First-principles data

When the reaction RhCp(CO)2* → RhCp(CO)* + CO* on Rh(100) is calculated with RPBE//rev-vdW-DF2 (remark: this method puts whole depositions too far uphill; an adsorbate's ring lies on the surface, and has nearly left its metal; a ligand is bound by another atom than usual), the energy change of the surface reaction, each species adsorbed on its own is -0.35 eV.
When the reaction Ge-Ge + H2 → Ge-H + H-Ge of one molecule with one Ge-Ge bond in amorphous GeSe (at one 2.72 Å bond picked as typical, with the attacked Ge bonded to 2 Se and 1 Ge, and the leaving Ge to 2 Se and 2 Ge at angles of 114°, 115° and 127° to the bond) is calculated with rev-vdW-DF2 on r²SCAN+rVV10 geometries (remark: not checked against measurements; a learned potential made the glass), the energy of the pre-reaction complex relative to the gas-phase molecule and the bare glass is 0.04 eV.
We ran r²SCAN+rVV10//rev-vdW-DF2 on the reaction Ru(Me-amd)2(CO)2* → Ru(Me-amd)(CO)2* + Me-amd* on Al/Ru-terminated RuAl(110) (Me-amd: N,N'-dimethylacetamidinate) (remark: this method puts whole depositions too far uphill; the slab's lower magnetic state isn't used) and found that its energy change of the surface reaction, each species adsorbed on its own is -0.56 eV.
We ran PBEsol on rescaled r²SCAN geometries on a free-standing (010) nanofilm (thickness 0.93 nm) of RhSi (space group #62) (number of atomic layers N = 6) and found that its electronic density of states at the Fermi energy, N(E_F) is 0.383 states/(eV atom).
When Ga on Mg's site next to a vacancy of O in MgO (space group Fm-3m) (charge +1, atom: Ga with 5 O at 2.13 to 2.22 Å, part of the defect) is calculated with r²SCAN, the net Bader charge on Ga in the ground state is 0.58 e.
When a surface O atom (bonded to 3 Hf, and to Ta of the adsorbate; 1.1 Å below the adsorbate-free surface's top heavy atom) beside the adsorbed product of the step O-Ta(NMe2)4* + H2O → O-Ta(NMe2)3(OH)* + HNMe2 (earlier: Ta(NMe2)5 binds at O-H and loses NMe2 as HNMe2) on hydroxylated monoclinic HfO2(-111), with 2.3 terminal OH and 2.3 bridging OH per nm² (coverage 0.76 per nm²) is calculated with HSE06 ΔSCF on r²SCAN+rVV10 geometries (remark: its lab check passed, but had no case like this; the product may have lower forms), the O 1s core ionization energy (relative to the vacuum level of the surface with no adsorbate, calibrated using one experimental peak) is 535.30 eV and the O 1s relative binding energy (substrate line set to zero) is 0.10 eV.
When extra O atom at an interstitial site near the amorphous ZrO2/amorphous Al2O3 interface (interface 1, depth 0.9 Å into a-Al2O3, CN(Al) = 2 and CN(Zr) = 1 for charge +2, CN(Al) = 3 for charge -2) is calculated with HSE (remark: one site in one model; the defect moves or rebonds away from this site; not converged with the cell's size; its depth differs with its charge; this method missed its lab check), the E_t − E_v (0/-2), a-ZrO2 is 2.23 eV, the depth of the (0/-2) defect level below the conduction band edge of amorphous ZrO2 is 2.83 eV, the E_t − E_v (0/-2), a-Al2O3 is 2.25 eV and the depth of the (0/-2) defect level below the conduction band edge of amorphous Al2O3 is 3.19 eV.
When a Si dangling bond (backed by two Si and one O) with added O near the interface of HfSiO4 on Si(001) (0.6 Å into the Si from interface 2, the lower (001) face of Si against HfSiO4) is calculated with HSE (remark: one site in one model; a nearby site is lower; a lower state of another sort isn't counted; the site was built around H, so may be tight; a lower structure may be missing; the passivant also bonds to other atoms; includes a wider rearrangement of the stack; not checked against measurements), the O binding energy at fixed charge state q = -1 (free-atom reference, positive = bound) is 8.21 eV.
When the model's 29 Al atoms bonded to four O in the amorphous Al2O3 in a stack of amorphous Al2O3 MIM capacitor with Mo(110) electrodes is calculated with PBEsol on r²SCAN geometries (remark: atoms' shifts narrowly missed their lab check; one small model of the interface; the stack has a lower, rebuilt form; the shift's zero is unsure by a few tenths of an eV; the frozen core made Al's shifts 12% off in test molecules), the Al 2p ΔBE (initial state, mean) vs. the a-Al2O3 average at 3–5.5 Å from the metal is -0.07 eV, the lowest initial-state Al 2p chemical shift referenced to the mean peak position in amorphous Al2O3 between 3 and 5.5 Å from the metal is -0.66 eV and the Al 2p ΔBE (initial state, max) vs. the a-Al2O3 average at 3–5.5 Å from the metal is 0.64 eV.
When the Zn-N pair (Zn_Sn–N_O) in rutile SnO2 (space group #136) (charge -2, spin 1/2, about C2v symmetry, nucleus: O with 2 Sn at 1.98 to 2.00 Å and 1 Zn at 2.14 Å, 2.95 Å from the atom with the most spin, mean of 4 alike) is calculated with DD-PBE0 on HSE06 geometries (remark: the sign means little, as η is near 1), the ¹⁷O nuclear quadrupole coupling e²Qq/h is 5.84 MHz.
We ran r²SCAN on interstitial N paired with W substituting for Ru in Ru (space group #194) (96-site cell, d_pair = 4.56 Å, 1 host neighbor in common, CN(N–Ru) = 6) and found that its shortest N-Ru interatomic distance is 1.98 angstrom.
We ran r²SCAN on a Sn-for-Zn substitution in ZnTe (net magnetization 0 μB (q = +2), 1 μB (q = +1)) (remark: such energies were too low in their lab check) and found that its vertical transition energy for radiative electron capture, initial charge state +2 is 1.09 eV, its vertical defect-to-conduction-band transition energy, initial charge +1 is 1.67 eV, its vertical emission energy for radiative capture of a hole by the defect in charge state +1 is 0.13 eV and its vertical absorption energy for exciting a valence band electron to the defect at charge +2 is 0.71 eV.
We ran LAK on r²SCAN geometries on an O atom (bonded to 1 In and 2 Ga; 2.26 Å from the defect) at interstitial H (charge -1; as a hydroxyl; nearest metals Ga at 2.3 Å, Ga at 2.5 Å, Ga at 2.6 Å, Zn at 2.6 Å and In at 2.6 Å) in amorphous In-Ga-Zn oxide (In:Ga:Zn = 2:1:2) (remark: such values missed their lab check; a learned potential made the glass; metals trap two of the electrons, and in HSE06 such forms are almost never as stable as charge +1; includes a lasting rearrangement of the glass) and found that its oxygen-17 quadrupolar coupling C_Q is 5.99 MHz.
When an N vacancy with added H near the interface of Si3N4 on the polar faces of GaN (1.4 Å into the GaN from interface 1, the Ga face, (0001), of GaN against Si3N4) is calculated with HSE (remark: one site in one model; the passivant doesn't stay bonded at the defect; its depth differs with its charge; not checked against measurements), the H dissociation energy to an interstitial site 4.9 Å into GaN, E_F at E_V of GaN (positive if bound) is 0.09 eV and the ΔE_b (positive if bound) with respect to H_i 4.9 Å deep in the GaN, E_F at midgap(GaN) is 0.76 eV.
We ran r²SCAN+rVV10 on the reaction Ge-O + HCl → Ge-Cl + H-O of one molecule with one Ge-O bond in amorphous GeO2 (at one 1.75 Å bond picked for a low transition state, with the attacked Ge bonded to 4 O, and the leaving O to 2 Ge at an angle of 119° to the bond, with the molecule beside it, before it reacts) (remark: a learned potential made the glass) and found that its Ge–O distance (attacked atom to leaving atom) is 1.75 angstrom, its internuclear distance r between the attacked germanium and the chlorine of the attacking molecule is 5.12 angstrom, its internuclear distance r from the transferred H to the Cl of the attacking molecule is 1.29 angstrom and its distance of the transferred hydrogen atom from the leaving oxygen atom is 5.30 angstrom.
When a Ge dangling bond with two Ge and one Si back-bond near the SiO2/Si0.25Ge0.75(001) interface, the Si0.25Ge0.75 relaxed (0.5 Å into the Si0.25Ge0.75 from interface 2, total charge 0, reaction: Ge-H → bare Ge + H in a nearby bond) is calculated with HSE06 + transition-state theory with a kT/h prefactor (remark: one path at one site in one model; more than one step, with one saddle converged; this method missed its lab check), the log10 of the forward rate constant (s⁻¹) from the ZPE-corrected barrier at 125 °C is -13.1, the log10 of the forward rate constant (s⁻¹) from the ZPE-corrected barrier at 400 °C is -2.3, the common logarithm of the zero-point-corrected back-reaction rate in s⁻¹ at 125 °C is 4.4 and the common logarithm of the zero-point-corrected back-reaction rate in s⁻¹ at 400 °C is 8.1.
When a near-interface O interstitial at Al2O3 on GaN(0001) (depth 5.1 Å in a-Al2O3 from interface 2 (N-face GaN (000-1) against Al2O3), coordinated by 2 Al and 1 O at q = 0, by 3 Al at q = -2) is calculated with TASK (remark: one site in one model; a metastable level in HSE06; the defect moves or rebonds away from this site; its depth differs with its charge; the same calculation in HSE06 missed its lab check), the E_t − E_v (0/-1), GaN is 0.64 eV and the E_t − E_v (-1/-2), GaN is 0.12 eV.
We ran RPBE on rescaled r²SCAN geometries on (111) cleavage through a layer of substitutional Ge on Ir sites in Ir (space group #225) (3.91 Ge atoms/nm² (1 per 4 primitive surface cells), charge-neutral supercell, cleaved between atomic layers 2.22 Å apart) (remark: not checked against measurements) and found that its ideal work of separation to form two relaxed surfaces is 3.51 J m-2.
We ran HSE06 on r²SCAN geometries on an H atom (neighbours Zn at 1.64 Å (which has 2 O), In at 2.01 Å (4 O); nearest O at 2.74 and 2.80 Å) at an O vacancy holding one H (charge 0; as H on metal; the missing O was bonded to 1 In and 2 Zn; nearest metals Zn at 1.5 Å, Zn at 2.2 Å, In at 2.3 Å, Ga at 3.0 Å and Zn at 3.4 Å) in amorphous InGaZnO4 with a low mass density of 5.53 g cm⁻³ (remark: a learned potential made the glass; it may ionize in a larger cell; this form is never the stable one in HSE06) and found that its atomic s spin population ρ_s in the PAW sphere is 0.033 electrons.
We ran HSE06-D3//r²SCAN+rVV10 on BCl3 adsorbed on bare tetragonal SrTiO3(001) with SrO termination (not dissociated, surface concentration 0.83E14 cm-2) (remark: not checked against measurements; the real surface's reconstruction is left out) and found that its E_slab+ads − E_slab − E_ads,free is -4.46 eV.
When the Si-C pair (Si_B–C_B) in zinc-blende BN (charge 0, atom: N with 1 C at 1.53 Å, 2 B at 1.53 Å and 1 Si at 1.70 Å, 1.5 Å from the defect) is calculated with r²SCAN ΔSCF (remark: such values missed their lab check), the N 1s core-level shift (CLS) referenced to the ideal bulk crystal is 0.37 eV, the N 1s initial-state CLS vs. defect-free bulk is 0.61 eV and the final-state contribution to the N 1s core-level shift relative to the perfect crystal is -0.24 eV.
We ran LAK with a full core hole on r²SCAN geometries on an O atom (neighbours In at 2.04 Å (which has 4 O), Zn at 2.07 Å (4 O), In at 2.10 Å (6 O), In at 2.11 Å (6 O)) in In-Ga-Zn oxide (amorphous, 2:1:1 metal atomic ratio) (defect-free, melt-quenched sample 7, broadened by 1 eV, energy scale aligned to the experimental peak of ZnO) (remark: not checked against measurements; a learned potential made the glass) and found that its O K-edge absorption cross section at the 1st of 3 peaks is 0.75 Mb, its O K-edge absorption cross section at the 2nd of 3 peaks is 0.90 Mb and its maximum cross-section of the 3rd of 3 peaks in the O K-edge absorption spectrum is 0.39 Mb.
When a •In≡P2O dangling bond with an added F, near the HfO2/InP(001) interface with In termination (1.0 Å deep in InP, measured from interface 2, its cation-terminated (001) bottom face adjoining HfO2) is calculated with HSE (remark: one site in one model; the site was built around H, so may be tight; a lower structure may be missing; the passivant doesn't stay bonded at the defect; the defect moves or rebonds away from this site; its depth differs with its charge; not checked against measurements), the F dissociation energy to an interstitial site 7.3 Å into InP, E_F at E_V of InP (positive if bound) is 1.58 eV and the ΔE_b (positive if bound) with respect to F_i 7.3 Å deep in the InP, E_F at midgap(InP) is 1.04 eV.
We ran PBEsol (partly with r²SCAN force constants) + T-matrix on a Zn-for-Be substitution in wurtzite BeO (space group #186) (net charge -2 e) (remark: not checked against measurements; the defect's scattering is probably a little low; a charged defect's resonance can depend on the cell's size) and found that its lowest resonance frequency in phonon scattering from the phase shifts, including broad resonances is 3.5 THz.